PET-OMAD-S+D3(BJ) (machine-learned potential) run on Bi2ZnCaBa (No. 36), ε_biax = +1.5% in the (001) plane finished: energy relative to the unstrained structure = 4.773 meV atom⁻¹, avg. in-plane stress (+ = tension) = 1.603 GPa
B1WC run on silicon (Si) (No. 206), ε_biax = -2.4% in the (001) plane finished: energy relative to the unstrained structure = 15.35 meV atom⁻¹, avg. in-plane stress (+ = tension) = -5.783 GPa
DFT (PBEsol) run on NbN (I41md), -1.2% biaxial strain in the (001) plane finished: energy relative to the unstrained structure = 8.243 meV atom⁻¹, avg. in-plane stress (+ = tension) = -10.29 GPa
DFT (PBEsol) run on ZnCdS2 (No. 115), ε_[001] = +1.6%, uniaxial finished: energy relative to the unstrained structure = 0.693 meV atom⁻¹, uniaxial normal stress (compression negative) = 0.707 GPa
PET-MAD-S 1.6+D3(BJ) (machine-learned potential) run on delafossite CuYO2 (No. 166), ε_[11-20] = -1%, uniaxial finished: energy relative to the unstrained structure = 0.725 meV atom⁻¹, uniaxial normal stress (compression negative) = -1.537 GPa
DFT (PBEsol) run on YRhTe (F-43m), -2.4% biaxial strain in the (111) plane finished: energy relative to the unstrained structure = 15.63 meV atom⁻¹, avg. in-plane stress (+ = tension) = -4.740 GPa
PET-OMAD-S (machine-learned potential) run on orthorhombic NiGe (Pnma), -2% uniaxial strain along [001] finished: energy relative to the unstrained structure = 1.737 meV atom⁻¹, uniaxial normal stress (compression negative) = -2.062 GPa
PET-MAD-S 1.6+D3(BJ) (machine-learned potential) run on AlIn2ScN4 (No. 160), ε_biax = -1% in the (0001) plane finished: energy relative to the unstrained structure = 3.542 meV atom⁻¹, avg. in-plane stress (+ = tension) = -5.245 GPa
r2SCAN meta-GGA run on cubic calcium fluoride, [110], [001] shear strain component = +1.12% finished: energy relative to the unstrained structure = 0.186 meV atom⁻¹, shear stress component = 0.394 GPa
GFN1-xTB (tight binding) run on 2H-silicon carbide, (11-20) plane strained biaxially by +1.5%, remaining dimensions unchanged finished: energy relative to the unstrained structure = 7.855 meV atom⁻¹, avg. in-plane stress (+ = tension) = 7.216 GPa
SevenNet-l3i5 (machine-learned potential) run on PdPtH6 (R-3), -1.6% biaxial strain in the (10-10) plane finished: energy relative to the unstrained structure = 0.500 meV atom⁻¹, avg. in-plane stress (+ = tension) = -0.733 GPa
DFT-LDA run on Sn2Pb3SeTe4 (No. 107), under uniaxial strain of +2.4% in the [100] direction, other dimensions fixed finished: energy relative to the unstrained structure = 4.664 meV atom⁻¹, uniaxial normal stress (compression negative) = 1.976 GPa
MS-PBEl run on MgCdSSe (No. 160), (0001) plane strained biaxially by +1.5%, remaining dimensions unchanged finished: energy relative to the unstrained structure = 3.713 meV atom⁻¹, avg. in-plane stress (+ = tension) = 1.654 GPa
r2SCAN meta-GGA run on zinc aluminum selenide (ZnAl2Se4) (No. 111), ε_[110] = +1.5%, uniaxial finished: energy relative to the unstrained structure = 1.498 meV atom⁻¹, uniaxial normal stress (compression negative) = 1.323 GPa
SCAN+rVV10 run on GeSi5 (No. 156), ε_biax = -1.5% in the (0001) plane finished: energy relative to the unstrained structure = 6.973 meV atom⁻¹, avg. in-plane stress (+ = tension) = -3.667 GPa
DFT (PBEsol) run on Ga3BP4 (P-4m2), +0.75% biaxial strain in the (001) plane finished: energy relative to the unstrained structure = 1.056 meV atom⁻¹, avg. in-plane stress (+ = tension) = 1.259 GPa